DFT results

Q: What does SCAN give for tetragonal TiVN₂ [#123] (remark: doubtful: a missing or small moment may come from starting with too little spin, or none)?
A: The energy of mixing from TiN and VN in the Fm-3m structure is 4.679 meV/atom.